Calculated properties

MnPd$_7$Sb$_2$ in No. 139 was studied in r2SCAN, where its average interband dielectric loss factor ε″ over the 800–2500 nm band equals 30.
NaBaAgSnSe$_4$ in No. 82 was studied in r2SCAN+rVV10, where its energy above the convex hull equals 8 meV atom⁻¹, its cohesive energy per atom equals 3.69 eV per atom, its volumetric mass density equals 5.11 g/cm^3 and its DFT+SOC formation energy equals -1.089 eV per atom.
Within r2SCAN, Mg$_4$Zn in No. 87 is found to have an ε$_2$ at 0.5 eV excluding the intraband (Drude) term of 119, an ε$_2$ at 0.75 eV excluding the intraband (Drude) term of 98, an ε$_2$ at 1 eV excluding the intraband (Drude) term of 55, an ε$_2$ at 1.25 eV excluding the intraband (Drude) term of 46, an ε$_2$ at 1.5 eV excluding the intraband (Drude) term of 26 and an ε$_2$ at 2 eV excluding the intraband (Drude) term of 9.0.
IrCu$_4$Zn$_5$ in No. 123 was studied in r2SCAN, where its N(E$_F$) equals 0.25 per eV per atom.
CsAuF$_3$ in No. 12 was studied in r2SCAN, where its energy separation between the two highest valence bands equals 0.40 eV.
Within r2SCAN, CuAuIn$_2$ in No. 38 is found to have an ε$_2$ at 0.5 eV excluding the intraband (Drude) term of 77, an ε$_2$ at 0.75 eV excluding the intraband (Drude) term of 74, an ε$_2$ at 1 eV excluding the intraband (Drude) term of 53, an ε$_2$ at 1.25 eV excluding the intraband (Drude) term of 28, an ε$_2$ at 1.5 eV excluding the intraband (Drude) term of 20 and an ε$_2$ at 2 eV excluding the intraband (Drude) term of 20.
Within HSE06, Rb$_2$CaGeBr$_6$ in No. 225 is found to have a theoretical E$_g$ (direct) of 4.05 eV and a theoretical E$_{gap}$ with SO coupling of 4.01 eV.
Within r2SCAN+U, KV3O7 in C2/m is found to have an atomic volume of 13 Å³ per atom.